compound & space group & functional & result \\
\hline
ThSb & Pm-3m & r2SCAN+rVV10 & mean Bader charge (Th) 1.43 e; mean Bader charge (Sb) -1.43 e \\
Rb2ZnSi2O6 & C2221 & DFT (r2SCAN) & mean Bader charge (Rb) 0.87 e; mean Bader charge (Zn) 1.34 e; mean Bader charge (Si) 3.31 e; mean Bader charge (O) -1.62 e \\
D019 Mg0.25Cd0.75 & P63/mmc & DFT (r2SCAN) & mean Bader charge (Mg) 1.52 e; mean Bader charge (Cd) -0.51 e \\
Ta4AuC2S & P-6m2 & DFT (r2SCAN) & mean Bader charge (Ta) 1.66 e; mean Bader charge (Au) -1.18 e; mean Bader charge (C) -2.05 e; mean Bader charge (S) -1.34 e \\
La3Pd7Si4 & C2/m & DFT (r2SCAN) & mean Bader charge (La) 1.55 e; mean Bader charge (Pd) -0.67 e; mean Bader charge (Si) 0.00 e \\
Y3IrPd2 & Cmmm & DFT (r2SCAN) & mean Bader charge (Y) 1.67 e; mean Bader charge (Ir) -2.04 e; mean Bader charge (Pd) -1.48 e \\
Ba8In2Ge & C2/m & DFT (r2SCAN) & mean Bader charge (Ba) 0.87 e; mean Bader charge (In) -2.29 e; mean Bader charge (Ge) -2.36 e \\
CmHO & F-43m & DFT (r2SCAN) & mean Bader charge (Cm) 2.00 e; mean Bader charge (O) -1.35 e; mean Bader charge (H) -0.65 e \\
Pt4AuZn & P4/mmm & DFT (r2SCAN) & mean Bader charge (Pt) -0.18 e; mean Bader charge (Au) 0.05 e; mean Bader charge (Zn) 0.68 e \\
Sr3PdGa3 & C2/m & DFT (r2SCAN) & mean Bader charge (Sr) 1.30 e; mean Bader charge (Pd) -1.20 e; mean Bader charge (Ga) -0.90 e \\
PrFeO3 & Pnma & r2SCAN+U & mean Bader charge (Pr) 2.22 e; mean Bader charge (Fe) 1.89 e; mean Bader charge (O) -1.37 e \\
VRh3Zn2 & Cmmm & DFT (r2SCAN) & mean Bader charge (V) 1.30 e; mean Bader charge (Rh) -0.70 e; mean Bader charge (Zn) 0.40 e \\
Li2TlInTe4 & I-4 & r2SCAN+rVV10 & mean Bader charge (Li) 0.87 e; mean Bader charge (Tl) 0.49 e; mean Bader charge (In) 0.85 e; mean Bader charge (Te) -0.77 e \\
BaMg3SiN4 & I41/a & DFT (r2SCAN) & mean Bader charge (Ba) 1.37 e; mean Bader charge (Mg) 1.68 e; mean Bader charge (Si) 3.09 e; mean Bader charge (N) -2.38 e \\
La3AgSnSe7 & P63 & r2SCAN+rVV10 & mean Bader charge (Ag) 0.14 e; mean Bader charge (La) 1.87 e; mean Bader charge (Sn) 1.27 e; mean Bader charge (Se) -1.00 e \\
BaAl2SnS6 & C2/c & r2SCAN+rVV10 & mean Bader charge (Ba) 1.51 e; mean Bader charge (Al) 2.35 e; mean Bader charge (Sn) 1.69 e; mean Bader charge (S) -1.32 e \\
Ba3GeO5 & P-43m & DFT (r2SCAN) & mean Bader charge (Ba) 1.56 e; mean Bader charge (Ge) 2.38 e; mean Bader charge (O) -1.41 e \\
CoNiPd2 & P4/mmm & DFT (r2SCAN) & mean Bader charge (Co) 0.42 e; mean Bader charge (Ni) 0.23 e; mean Bader charge (Pd) -0.32 e \\
Sc5Pt6Sn & Immm & DFT (r2SCAN) & mean Bader charge (Sc) 1.69 e; mean Bader charge (Pt) -1.48 e; mean Bader charge (Sn) 0.44 e \\
Ca5Sb3F & I4/mcm & r2SCAN+rVV10 & mean Bader charge (Ca) 1.42 e; mean Bader charge (Sb) -2.06 e; mean Bader charge (F) -0.90 e \\
Ba3MgIn2 & P4/mmm & DFT (r2SCAN) & mean Bader charge (Ba) 1.06 e; mean Bader charge (Mg) -0.75 e; mean Bader charge (In) -1.21 e \\
La2Mg16Al & R3m & DFT (r2SCAN) & mean Bader charge (La) 1.13 e; mean Bader charge (Al) -2.30 e \\
Rb2CoSe2 & Ibam & r2SCAN+rVV10 & mean Bader charge (Rb) 0.78 e; mean Bader charge (Co) 0.73 e; mean Bader charge (Se) -1.15 e \\
CuInSe2 & P3m1 & r2SCAN+rVV10 & mean Bader charge (Cu) 0.41 e; mean Bader charge (In) 1.06 e; mean Bader charge (Se) -0.73 e \\